DFT results

PBEsol ΔSCF on r2SCAN+rVV10 geometries predicts that an F atom (in C4F5; bonded to C; F-C 1.36 Å) of reacted hexafluorobutadiene (split into C4F5 (on O) and F (on Hf)) on HfO2(001) (monoclinic, aminated, 3.8 bridging NH2 + 3.8 bridging OH per nm²) (adsorbed at an areal density of 0.95/nm²) (remark: its lab check passed, but had no case like this; the surface is metastable, as it has a lower form; other products may be lower; less sure, as electrons probably drifted into a level that the hole pulls down) has a F 1s core ionization energy (relative to the vacuum level of the surface with no adsorbate, calibrated using one experimental peak) of 691.63 eV.